1. Pt6SnPb5 intermetallic (R32): MACE-MPA-0 (machine-learned potential) formation energy per atom -0.3 eV/atom
2. Zr4CP3 (Pm-3m): PET-OMAD-S (machine-learned potential) (remark: doubtful: the cell and its end members may not have kept one structure) mixing enthalpy with respect to Fm-3m ZrC and Fm-3m ZrP 150.3 meV atom⁻¹
3. strontium tungsten oxide (SrWO4) (P2/c): PBE0 computed band gap Eg 5.4 eV
4. MgTi2O4 spinel (Fd-3m): DFT (PBEsol) DOS within ~0.4 eV of EF 0.573 states/eV per atom